| compound | case | functional | remark | log10(net TOF / s⁻¹) at 150 °C, without competing reactions | log10(net TOF / s⁻¹) at 250 °C, without competing reactions | log10(net TOF / s⁻¹) at 350 °C, without competing reactions | log10(net TOF / s⁻¹) at 450 °C, without competing reactions |
|---|---|---|---|---|---|---|---|
| a-SiO2 (4.1 OH/nm²) | reaction OH* + APTES → C9H22NO3Si* + H2O (APTES = (3-aminopropyl)triethoxysilane), surface cell area 1.45 nm², p = 10 Pa | transition-state theory on ωB97M-V//r²SCAN+rVV10 | r2SCAN+rVV10 missed its lab check on sticking probabilities; a lower path may exist; one patch of a glass that a learned potential made; the slab has a lower form; with estimated vibrations | -7.0 | -4.6 | -4.6 | -4.6 |